When Ba₃Gd₂O₇ [I4/mmm] is calculated with r2SCAN, the bulk elastic modulus is 95 GPa.